crystal; system; method; remark; result
α-cristobalite SiO₂(101) with a single-silanol density of 4.9 nm⁻²; "band of the rock of CH2 bonded to two C (the lower in wavenumber of 2 such; one mode per cell) at the reacting site after the step Ru(chd)(CO)3 → Ru(chd)(CO)2* + CO (chd = 1,3-cyclohexadiene), cell area 1.6 nm²"; PBEsol; "such values missed their lab check in r2SCAN+rVV10; the product may have lower forms"; harmonic wavenumber 778 cm^-1
In_Si defect near the interface between amorphous SiO₂ and the amorphous InGaZnO₄ beneath it; z = 5.8 Å into a-SiO₂ (z = 0 at interface 2), bonding neighbors: 4 O; TASK; "one site in one model; one charge is only metastable; the same calculation in HSE06 missed its lab check"; defect level (0/-1) above EV of a-InGaZnO₄ -0.08 eV
bare Pt(111) surface; "C atom (in C12H9Co2O6; bonded to O and Co; one of 2 alike) of reacted dicobalt hexacarbonyl tert-butylacetylene (split into C12H9Co2O6 (on Pt) and H (on Pt)), adsorbate coverage of 0.94 per nm²"; RPBE ΔSCF on r²SCAN+rVV10 geometries; "its lab check passed, but had no case like this; other products may be lower"; BE(C 1s) relative to the Fermi edge with single-line experimental calibration 285.81 eV
wurtzite aluminum nitride; Mg atom occupying an Al lattice site neighboring a Mg atom occupying an Al lattice site (Mg_Al–Mg_Al), q = 0, S = 1, approx. Cs point group; HSE06; -; "spin population summed over all Al atoms -0.01 electrons; spin population summed over all Mg atoms 0.05 electrons; spin population summed over all N atoms 1.96 electrons"
formation of Co(CH₂CHCH)(CO)₃* and H* from Co(CH₂CHCH₂)(CO)₃* on the Co/Si-terminated CoSi(100) slab with CH₃ preadsorbed at a surface density of 5.1 nm⁻²; surface cell area 1.56 nm²; harmonic transition-state theory on r²SCAN+rVV10//rev-vdW-DF2; "the same calculation in rev-vdW-DF2 missed its lab check on clean surfaces' barriers; the slab's lower magnetic state isn't used; may be too fast, as any rise to the separated fragments isn't counted"; "log10(kf/s⁻¹) at 200 °C 6.9; log10(kf/s⁻¹) at 300 °C 8.0; log10(kf/s⁻¹) at 400 °C 8.7; decadic logarithm of the reactive sticking coefficient at 300 °C in the absence of blocking by the layer -0.5"
TaI₂* dissociation to TaI* + I* over Al-precovered, Al-terminated Al₃Ta(110) (17.2 adatoms/nm²); surface cell area 1.4 nm²; RPBE//rev-vdW-DF2; "this method puts whole depositions too far uphill; the surface itself rearranges; an adsorbed state may be short-lived; the products may have a lower form, or attract"; reaction energy with each species adsorbed separately 0.27 eV
polar orthorhombic (Pca21) HfO2 with Y on 6.25% of the cation sites and Ta on 6.25% of the cation sites; (001) film at -2% biaxial strain, one quasi-random Hf28Y2Ta2O64 cell, uniform polarization reversal with the polar and spacer layers swapping roles; LDA; "the same calculation in r2SCAN+rVV10 missed its lab check; real films switch at far lower fields"; "intrinsic coercive field from the maximum slope of the switching path, forward 16.5 MV/cm; intrinsic coercive field for backward switching, from the steepest slope of the energy path 18.0 MV/cm"
Ag at an W site in a-W₆₄B₂₀N₁₆; site average; PBEsol on r²SCAN geometries; "not checked against measurements; a learned potential made the glass; only 2 sites gave a value; sites were chosen for an easy hop of the host's atom"; "binding energy of the solute–V_W pair at neighbouring sites (positive = bound) 0.83 eV; migration barrier into a neighboring W vacancy 0.16 eV; ΔQ relative to W self-diffusion (ΔEm − Eb, vacancy mechanism, Eb > 0 for attraction) -1.40 eV"